a-InGaZnO₄ (cooling rate 3 K/ps), In atom (bonded to 5 O; 2.65 Å from the defect) at interstitial H (charge -1; as a hydroxyl; nearest metals Zn at 2.4 Å, Ga at 2.5 Å, In at 2.6 Å, In at 2.7 Å and Zn at 3.0 Å) | HSE06 on r2SCAN geometries (remark: such values missed their lab check, which had only other elements; a learned potential made the glass; it may ionize in a larger cell; metals trap two of the electrons, and in HSE06 such forms are almost never as stable as charge +1; includes a lasting rearrangement of the glass; the sign means little, as η is near 1) | quadrupole coupling C_Q of ¹¹⁵In: -227 MHz